Computed values

calcium iron iodide (CaFe2I8) [C2/m, #12]
functional: DFT (r2SCAN)
energy of formation: -0.75 eV per atom

Cd2Sn2Sb3P [C2, #5]
functional: r²SCANh
net moment: 0.00 μB per atom

YCo3Ga2 intermetallic [P6/mmm, #191]
functional: DFT (r2SCAN)
shear modulus: 59 GPa
Young's modulus: 154 GPa

manganese nickel platinum antimonide (Mn2NiPtSb2) [R3m, #160]
functional: DFT (r2SCAN)
largest atomic moment: 4.00 μB
magnetisation: 0.86 T
size of the spin polarisation at Fermi level: 44 %
lead of parallel spins over the best other order: 129 meV per magnetic atom

AuSn5Se4 [I4/mmm], (001) surface
functional: r²SCAN+rVV10
surface energy: 0.33 J/m²

Rb6SBr4 [R-3c], (10-10) surface
functional: r²SCAN+rVV10
surface energy: 0.21 J/m²

barium palladium zinc phosphide (Ba2Pd7ZnP3) [I-4m2, #119]
functional: DFT (r2SCAN)
net moment: 0.00 μB per atom

KAgSrNb6Cl18 [R3]
functional: hybrid DFT (HSE06)
computed least direct gap: 1.37 eV
computed band gap with spin-orbit coupling: 1.37 eV
density: 3.57 g/cm³
energy above competing phases: 43 meV/atom